Computed values

bare Mo(110), surface Mo atom (bonded to 10 Mo, and to N of the adsorbate; 0.2 Å above the adsorbate-free surface's top heavy atom; one of 3 alike) beside intact adsorbed Ta(NtBu)(NEt2)3, coverage 0.65 per nm²
functional: PBEsol ΔSCF on r2SCAN+rVV10 geometries
remark: its lab check passed, but had no case like this
core-level Mo 3d5/2 binding energy (from the Fermi level, calibrated to one measured line): 227.82 eV
core-level Mo 3d5/2 binding-energy shift (relative to the substrate's own line): -0.07 eV